First-principles data

We ran PBEsol on ScNbSiGe in Pmc2₁, #26 and found that its lattice constant a is 3.764 Å, its lattice constant b is 5.179 Å, its lattice constant c is 6.787 Å, its density is 5.988 g/cm³, its mean distance to the nearest neighbour is 2.567 Å and its shortest distance between two atoms is 2.496 Å.

In the lab, NbZn3 (Pm-3m) shows a = 3.934 Å (cubic, ordered Cu3Au-type arrangement, X-ray powder diffraction). We ran PBEsol on L12 NbZn₃ and found that its lattice constant a is 3.871 Å.

When a Sn_Ti center in HfTiCO in R3m, #160 (1 in 7) is calculated with PBEsol, the lattice constant a is 3.174 Å, the lattice constant c is 15.49 Å, the mean distance from the doped site to its 6 nearest neighbours is 2.399 Å and the change in volume per atom is 3.204 %.

We ran PBEsol on a Mg_Mn center in full-Heusler MnFe₂Si (1 in 8) and found that its lattice constant a is 5.532 Å, its mean distance from the doped site to its 8 nearest neighbours is 2.459 Å and its change in volume per atom is 0.586 %.

We ran r²SCAN on Al₂TaNbO₈ in Cmmm, #65 and found that its lattice constant a is 6.381 Å, its lattice constant b is 6.492 Å, its lattice constant c is 2.989 Å, its density is 6.113 g/cm³, its mean distance to the nearest neighbour is 1.938 Å and its mean distance from Nb to its 6 nearest neighbours is 1.981 Å.

We ran PBE on ordered Ta₀.₅Nb₀.₅C in P6̄m2, #187 and found that its lattice constant a is 3.705 Å, its lattice constant c is 4.429 Å, its density is 9.394 g/cm³, its mean distance to the nearest neighbour is 2.139 Å and its shortest distance between two atoms is 2.139 Å.

We ran PBE on CaGa2As2 in R-3m and found that its lattice constant a is 4.044 Å and its lattice constant c is 25.29 Å.

Experiment gives Cu (fcc, Fm-3m) a density of 8.9 g/cm³ (298 K). When dhcp Cu is calculated with PBE, the lattice constant a is 2.578 Å, the lattice constant c is 8.404 Å, the density is 8.727 g/cm³, the mean distance to the nearest neighbour is 2.575 Å and the shortest distance between two atoms is 2.575 Å.